Computed values

Within r²SCAN+U, ordered PbZr0.4Ti0.6O3 in Pmm2 (remark: the crystal is unstable) is found to have an energy to give off O2 of 4.62 eV per molecule. zircon-type YAsO4 was studied in HSE06, where its energy to give off O2 equals 4.58 eV per molecule and its mass that the first step gives off as O2 equals 17.6 %. Within r2SCAN, 6H-perovskite Ba3ScIr2O9 is found to have an energy to give off O2 of 3.55 eV per molecule and a mass that the first step gives off as O2 of 1.9 %. Within r2SCAN, CuIrO4 in Cmmm (remark: the crystal is unstable) is found to have an energy to give off O2 of -0.66 eV per molecule.